DFT results

crystal & space group & case & method & remark & result \\
\hline
Cs$_{2}$SiS$_{3}$ & C2/m, no. 12 & electrons as charge carriers & HSE06 + spin-orbit coupling & - & Seebeck coefficient at 600 K (doping 1e+18 per cm³) -637 μV/K; Seebeck coefficient at 600 K (doping 1e+19 per cm³) -439 μV/K; Seebeck coefficient at 600 K (doping 1e+20 per cm³) -243 μV/K; Seebeck coefficient at 600 K (doping 1e+21 per cm³) -67 μV/K \\
ordered AgInTe$_{1.5}$S$_{0.5}$ & C2, no. 5 & electrons as charge carriers & HSE06 + spin-orbit coupling & - & Seebeck coefficient at 600 K (doping 1e+18 per cm³) -302 μV/K; Seebeck coefficient at 600 K (doping 1e+19 per cm³) -133 μV/K; Seebeck coefficient at 600 K (doping 1e+20 per cm³) -44 μV/K \\
cubic double perovskite BiYBa$_{2}$O$_{6}$ & - & electrons as charge carriers & HSE06 + spin-orbit coupling & - & Seebeck coefficient at 600 K (doping 1e+18 per cm³) -606 μV/K; Seebeck coefficient at 600 K (doping 1e+19 per cm³) -408 μV/K; Seebeck coefficient at 600 K (doping 1e+20 per cm³) -218 μV/K; Seebeck coefficient at 600 K (doping 1e+21 per cm³) -73 μV/K \\
ordered GeSe$_{1.5}$S$_{0.5}$ & Cm, no. 8 & p-type carriers & HSE06 + spin-orbit coupling & - & Seebeck coefficient at 600 K (doping 1e+18 per cm³) 710 μV/K; Seebeck coefficient at 600 K (doping 1e+19 per cm³) 512 μV/K; Seebeck coefficient at 600 K (doping 1e+20 per cm³) 320 μV/K; Seebeck coefficient at 600 K (doping 1e+21 per cm³) 150 μV/K \\
BiAgO$_{2}$ & P2$_{1}$/m, no. 11 & p-type carriers & r2SCAN + spin-orbit coupling & - & Seebeck coefficient at 600 K (doping 1e+18 per cm³) 740 μV/K; Seebeck coefficient at 600 K (doping 1e+19 per cm³) 542 μV/K; Seebeck coefficient at 600 K (doping 1e+20 per cm³) 346 μV/K; Seebeck coefficient at 600 K (doping 1e+21 per cm³) 167 μV/K \\
TlPt$_{5}$As & P4/mmm, no. 123 & p-type carriers & r2SCAN + spin-orbit coupling & The undoped crystal's own electrons and holes change the coefficient by 10 μV/K or more up to 10²⁰ per cm³ at 300 K, up to 10²¹ at 600 K and up to 10²¹ at 900 K, and the second set's often at heavier doping and lower temperature too. Those values, of which some even have their sign reversed, hang on the overlap, and on giving electrons and holes the same relaxation time. r2SCAN can close a real gap. HSE06 gives these bands no gap & Seebeck coefficient at 600 K (doping 1e+18 per cm³) -4 μV/K; Seebeck coefficient at 600 K (doping 1e+19 per cm³) -4 μV/K; Seebeck coefficient at 600 K (doping 1e+20 per cm³) -3 μV/K; Seebeck coefficient at 600 K (doping 1e+21 per cm³) 6 μV/K \\
BaSr$_{2}$As$_{2}$O$_{8}$ & R$\bar{3}$m, no. 166 & electrons as charge carriers & r2SCAN + spin-orbit coupling & - & Seebeck coefficient at 600 K (doping 1e+18 per cm³) -474 μV/K; Seebeck coefficient at 600 K (doping 1e+19 per cm³) -279 μV/K; Seebeck coefficient at 600 K (doping 1e+20 per cm³) -111 μV/K \\
TaS$_{5}$ & P2$_{1}$/m, no. 11 & p-type carriers & r2SCAN + spin-orbit coupling & The undoped crystal's own electrons and holes change the coefficient by 10 μV/K or more up to 10²¹ per cm³ at 300 K, up to 10²¹ at 600 K and up to 10²¹ at 900 K, and the second set's often at heavier doping and lower temperature too. Those values, of which some even have their sign reversed, hang on the overlap, and on giving electrons and holes the same relaxation time. r2SCAN can close a real gap. HSE06 gives these bands no gap & Seebeck coefficient at 600 K (doping 1e+18 per cm³) -11 μV/K; Seebeck coefficient at 600 K (doping 1e+19 per cm³) -11 μV/K; Seebeck coefficient at 600 K (doping 1e+20 per cm³) -12 μV/K; Seebeck coefficient at 600 K (doping 1e+21 per cm³) -15 μV/K \\
Ca2InNbO6 & P21/c & holes & r2SCAN + spin-orbit coupling & - & Seebeck coefficient at 600 K (doping 1e+18 per cm³) 847 μV/K; Seebeck coefficient at 600 K (doping 1e+19 per cm³) 649 μV/K; Seebeck coefficient at 600 K (doping 1e+20 per cm³) 450 μV/K; Seebeck coefficient at 600 K (doping 1e+21 per cm³) 254 μV/K \\
S$_{4}$I$_{2}$O$_{15}$ & P1, no. 1 & p-type carriers & r2SCAN + spin-orbit coupling & The holes are so heavy that they may hop rather than move in bands, which the calculation assumes & Seebeck coefficient at 600 K (doping 1e+18 per cm³) 713 μV/K; Seebeck coefficient at 600 K (doping 1e+19 per cm³) 515 μV/K; Seebeck coefficient at 600 K (doping 1e+20 per cm³) 317 μV/K; Seebeck coefficient at 600 K (doping 1e+21 per cm³) 118 μV/K \\
ordered Mg$_{0.125}$Cd$_{0.875}$Te & F$\bar{4}$3m, no. 216 & p-type carriers & r2SCAN + spin-orbit coupling & - & Seebeck coefficient at 600 K (doping 1e+18 per cm³) 574 μV/K; Seebeck coefficient at 600 K (doping 1e+19 per cm³) 377 μV/K; Seebeck coefficient at 600 K (doping 1e+20 per cm³) 191 μV/K; Seebeck coefficient at 600 K (doping 1e+21 per cm³) 59 μV/K \\
Sr3(AsO4)2 & R-3m & electrons & r2SCAN + spin-orbit coupling & - & Seebeck coefficient at 600 K (doping 1e+18 per cm³) -474 μV/K; Seebeck coefficient at 600 K (doping 1e+19 per cm³) -279 μV/K; Seebeck coefficient at 600 K (doping 1e+20 per cm³) -111 μV/K \\
Sr(ClO$_{4}$)$_{2}$·4H$_{2}$O & P$\bar{1}$, no. 2 & electrons as charge carriers & r2SCAN + spin-orbit coupling & - & Seebeck coefficient at 600 K (doping 1e+18 per cm³) -511 μV/K; Seebeck coefficient at 600 K (doping 1e+19 per cm³) -315 μV/K; Seebeck coefficient at 600 K (doping 1e+20 per cm³) -138 μV/K \\
Sn$_{5}$CaSe$_{6}$ & C2/m, no. 12 & p-type carriers & HSE06 + spin-orbit coupling & - & Seebeck coefficient at 600 K (doping 1e+18 per cm³) 358 μV/K; Seebeck coefficient at 600 K (doping 1e+19 per cm³) 295 μV/K; Seebeck coefficient at 600 K (doping 1e+20 per cm³) 159 μV/K; Seebeck coefficient at 600 K (doping 1e+21 per cm³) 60 μV/K \\
SnBaGeO$_{5}$ & C2/c, no. 15 & p-type carriers & r2SCAN + spin-orbit coupling & - & Seebeck coefficient at 600 K (doping 1e+18 per cm³) 762 μV/K; Seebeck coefficient at 600 K (doping 1e+19 per cm³) 563 μV/K; Seebeck coefficient at 600 K (doping 1e+20 per cm³) 365 μV/K; Seebeck coefficient at 600 K (doping 1e+21 per cm³) 166 μV/K \\
Mo$_{2}$InCuO$_{8}$ & C2/c, no. 15 & electrons as charge carriers & HSE06 + spin-orbit coupling & - & Seebeck coefficient at 600 K (doping 1e+18 per cm³) -704 μV/K; Seebeck coefficient at 600 K (doping 1e+19 per cm³) -506 μV/K; Seebeck coefficient at 600 K (doping 1e+20 per cm³) -308 μV/K; Seebeck coefficient at 600 K (doping 1e+21 per cm³) -122 μV/K \\
Zr$_{2}$LaF$_{11}$ & Ibam, no. 72 & p-type carriers & HSE06 + spin-orbit coupling & The holes are so heavy that they may hop rather than move in bands, which the calculation assumes & Seebeck coefficient at 600 K (doping 1e+18 per cm³) 812 μV/K; Seebeck coefficient at 600 K (doping 1e+19 per cm³) 614 μV/K; Seebeck coefficient at 600 K (doping 1e+20 per cm³) 416 μV/K; Seebeck coefficient at 600 K (doping 1e+21 per cm³) 221 μV/K \\
Ag$_{5}$PS$_{4}$Cl$_{2}$ & Amm2, no. 38 & p-type carriers & r2SCAN + spin-orbit coupling & - & Seebeck coefficient at 600 K (doping 1e+18 per cm³) 732 μV/K; Seebeck coefficient at 600 K (doping 1e+19 per cm³) 534 μV/K; Seebeck coefficient at 600 K (doping 1e+20 per cm³) 337 μV/K; Seebeck coefficient at 600 K (doping 1e+21 per cm³) 155 μV/K \\
AlBiTeO$_{6}$ & P312, no. 149 & p-type carriers & HSE06 + spin-orbit coupling & - & Seebeck coefficient at 600 K (doping 1e+18 per cm³) 590 μV/K; Seebeck coefficient at 600 K (doping 1e+19 per cm³) 393 μV/K; Seebeck coefficient at 600 K (doping 1e+20 per cm³) 208 μV/K; Seebeck coefficient at 600 K (doping 1e+21 per cm³) 97 μV/K \\
Rb3(B12H12)Br & R-3m & electrons & r2SCAN + spin-orbit coupling & - & Seebeck coefficient at 600 K (doping 1e+18 per cm³) -475 μV/K; Seebeck coefficient at 600 K (doping 1e+19 per cm³) -280 μV/K; Seebeck coefficient at 600 K (doping 1e+20 per cm³) -111 μV/K \\
tetragonal perovskite PTO & - & p-type carriers & HSE06 + spin-orbit coupling & - & Seebeck coefficient at 600 K (doping 1e+18 per cm³) 573 μV/K; Seebeck coefficient at 600 K (doping 1e+19 per cm³) 376 μV/K; Seebeck coefficient at 600 K (doping 1e+20 per cm³) 188 μV/K; Seebeck coefficient at 600 K (doping 1e+21 per cm³) 58 μV/K \\
K5Te3 & I4/m & holes & r2SCAN + spin-orbit coupling & The undoped crystal's own electrons and holes change the coefficient by 10 μV/K or more up to 10¹⁹ per cm³ at 300 K, up to 10²¹ at 600 K and up to 10²¹ at 900 K, and the second set's often at heavier doping and lower temperature too. Those values, of which some even have their sign reversed, hang on the gap, and on giving electrons and holes the same relaxation time. r2SCAN usually makes a gap too narrow. HSE06 gives these bands a gap of 0.75 eV; The holes are so heavy that they may hop rather than move in bands, which the calculation assumes & Seebeck coefficient at 600 K (doping 1e+18 per cm³) -304 μV/K; Seebeck coefficient at 600 K (doping 1e+19 per cm³) -313 μV/K; Seebeck coefficient at 600 K (doping 1e+20 per cm³) -176 μV/K; Seebeck coefficient at 600 K (doping 1e+21 per cm³) 136 μV/K \\
NbSe2Cl2 & P-1 & holes & HSE06 + spin-orbit coupling & - & Seebeck coefficient at 600 K (doping 1e+18 per cm³) 717 μV/K; Seebeck coefficient at 600 K (doping 1e+19 per cm³) 518 μV/K; Seebeck coefficient at 600 K (doping 1e+20 per cm³) 321 μV/K; Seebeck coefficient at 600 K (doping 1e+21 per cm³) 126 μV/K \\
VBiSrO$_{5}$ & P$\bar{1}$, no. 2 & electrons as charge carriers & r2SCAN + spin-orbit coupling & - & Seebeck coefficient at 600 K (doping 1e+18 per cm³) -750 μV/K; Seebeck coefficient at 600 K (doping 1e+19 per cm³) -552 μV/K; Seebeck coefficient at 600 K (doping 1e+20 per cm³) -354 μV/K; Seebeck coefficient at 600 K (doping 1e+21 per cm³) -156 μV/K \\
Sr$_{2}$GeSe$_{2}$S$_{2}$ & Ama2, no. 40 & p-type carriers & HSE06 + spin-orbit coupling & - & Seebeck coefficient at 600 K (doping 1e+18 per cm³) 693 μV/K; Seebeck coefficient at 600 K (doping 1e+19 per cm³) 495 μV/K; Seebeck coefficient at 600 K (doping 1e+20 per cm³) 301 μV/K; Seebeck coefficient at 600 K (doping 1e+21 per cm³) 123 μV/K \\
TiInCuS$_{4}$ & Imma, no. 74 & electrons as charge carriers & r2SCAN + spin-orbit coupling & The undoped crystal's own electrons and holes change the coefficient by 10 μV/K or more up to 10¹⁹ per cm³ at 300 K, up to 10²⁰ at 600 K and up to 10²⁰ at 900 K, and the second set's often at heavier doping and lower temperature too. Those values, of which some even have their sign reversed, hang on the gap, and on giving electrons and holes the same relaxation time. r2SCAN can close a real gap. HSE06 gives these bands a gap of 0.58 eV & Seebeck coefficient at 600 K (doping 1e+18 per cm³) 11 μV/K; Seebeck coefficient at 600 K (doping 1e+19 per cm³) -12 μV/K; Seebeck coefficient at 600 K (doping 1e+20 per cm³) -125 μV/K; Seebeck coefficient at 600 K (doping 1e+21 per cm³) -67 μV/K \\
Sr$_{2}$Sb$_{2}$O$_{2}$S$_{3}$ & C2/m, no. 12 & electrons as charge carriers & r2SCAN + spin-orbit coupling & - & Seebeck coefficient at 600 K (doping 1e+18 per cm³) -598 μV/K; Seebeck coefficient at 600 K (doping 1e+19 per cm³) -401 μV/K; Seebeck coefficient at 600 K (doping 1e+20 per cm³) -216 μV/K; Seebeck coefficient at 600 K (doping 1e+21 per cm³) -68 μV/K \\
Ag3SbS4 & Pmn21 & electrons & r2SCAN + spin-orbit coupling & The undoped crystal's own electrons and holes change the coefficient by 10 μV/K or more up to 10¹⁸ per cm³ at 900 K, and the second set's often at heavier doping and lower temperature too. Those values hang on the gap, and on giving electrons and holes the same relaxation time. r2SCAN usually makes a gap too narrow. HSE06 gives these bands a gap of 1.20 eV & Seebeck coefficient at 600 K (doping 1e+18 per cm³) -328 μV/K; Seebeck coefficient at 600 K (doping 1e+19 per cm³) -159 μV/K; Seebeck coefficient at 600 K (doping 1e+20 per cm³) -57 μV/K \\
ordered ZnSe$_{0.75}$S$_{0.25}$ & P$\bar{4}$3m, no. 215 & electrons as charge carriers & HSE06 + spin-orbit coupling & - & Seebeck coefficient at 600 K (doping 1e+18 per cm³) -344 μV/K; Seebeck coefficient at 600 K (doping 1e+19 per cm³) -162 μV/K; Seebeck coefficient at 600 K (doping 1e+20 per cm³) -49 μV/K \\
TaSr$_{2}$N$_{3}$ & Cmc2$_{1}$, no. 36 & p-type carriers & HSE06 + spin-orbit coupling & - & Seebeck coefficient at 600 K (doping 1e+18 per cm³) 785 μV/K; Seebeck coefficient at 600 K (doping 1e+19 per cm³) 587 μV/K; Seebeck coefficient at 600 K (doping 1e+20 per cm³) 389 μV/K; Seebeck coefficient at 600 K (doping 1e+21 per cm³) 198 μV/K \\
CuGaGeS4 & I-4 & holes & HSE06 + spin-orbit coupling & - & Seebeck coefficient at 600 K (doping 1e+18 per cm³) 750 μV/K; Seebeck coefficient at 600 K (doping 1e+19 per cm³) 551 μV/K; Seebeck coefficient at 600 K (doping 1e+20 per cm³) 355 μV/K; Seebeck coefficient at 600 K (doping 1e+21 per cm³) 170 μV/K \\
BiMgCa$_{2}$N & P4/mmm, no. 123 & p-type carriers & r2SCAN + spin-orbit coupling & The undoped crystal's own electrons and holes change the coefficient by 10 μV/K or more up to 10²⁰ per cm³ at 300 K, up to 10²⁰ at 600 K and up to 10²⁰ at 900 K, and the second set's often at heavier doping and lower temperature too. Those values hang on the overlap, and on giving electrons and holes the same relaxation time. r2SCAN can close a real gap. HSE06 gives these bands no gap & Seebeck coefficient at 600 K (doping 1e+18 per cm³) 11 μV/K; Seebeck coefficient at 600 K (doping 1e+19 per cm³) 22 μV/K; Seebeck coefficient at 600 K (doping 1e+20 per cm³) 67 μV/K; Seebeck coefficient at 600 K (doping 1e+21 per cm³) 37 μV/K \\